Within r²SCAN, orthorhombic Zn2V3LiB4 in Pmmm is found to have a V/N of 10.1 Å³ per atom.

orthorhombic Cs3TeI in Pnma was studied in PBE, where its V/N equals 60.0 Å³ per atom.

Within r²SCAN, orthorhombic Fe2Zr3Ge3 in Cmcm is found to have a V/N of 16.9 Å³ per atom.

tetragonal AuCuPd in P4/mmm was studied in r²SCAN, where its V/N equals 14.6 Å³ per atom.

Within HSE06, rhombohedral YLuLi2Te4 in R-3m is found to have a V/N of 28.2 Å³ per atom.

triclinic MgCu3Li2O6 in P-1 was studied in r²SCAN, where its V/N equals 9.5 Å³ per atom.

Within r²SCAN+U, monoclinic FeCuRbF7 in P2_1 is found to have a V/N of 13.9 Å³ per atom.

monoclinic Sn8Mn9Sr2 in Cm was studied in r²SCAN, where its V/N equals 21.2 Å³ per atom.

Within r²SCANh, rhombohedral BiBa2O3I in R3 is found to have a V/N of 31.3 Å³ per atom.

monoclinic Ag2CuRb3Sb2 in C2/m was studied in r²SCAN, where its V/N equals 33.0 Å³ per atom.

orthorhombic ThLi2O3 in Immm was studied in r²SCAN, where its V/N equals 12.7 Å³ per atom.

Within r²SCAN+U+rVV10, rhombohedral MnCl3 in R-3 is found to have a V/N of 21.5 Å³ per atom.